Simulation summary

compound; symmetry; case; method; result
ordered Si0.5Ge0.5C7; No. 44; (001) biaxial strain, ε_∥ = +3%, ε_⊥ = 0; HSE06@PBE; computed direct gap E_g,dir 2.702 eV
Cs2LiS4V; No. 70; uniaxially strained by +2.4% along [010], zero transverse strain; GLLB-SC; electron band mass 1.86 m0